DFT results

formula, system, method, remark, "effect of solute on work of separation, per solute atom, Rice-Wang (positive = cohesion-enhancing, negative = embrittling), Al₃Sc-side fracture surface carrying the solute [eV]", "solute-induced change in the work of separation per unit area, with the solute left on the Al₃Sc fracture surface [J/m²]"
interstitial B at the coincidence interface of Al3Sc(111) with N-terminated WC-type TaN(0001), "one solute atom per 0.87 nm², matched at 1:4 surface cells, rotated by 0°, TaN strained by -1.6% and -1.6%", r²SCAN, "this method missed its lab check; an idealized interface, with no sites tried inside the TaN; the conductor would break within itself first; the fracture surfaces are metastable", -1.24, -0.23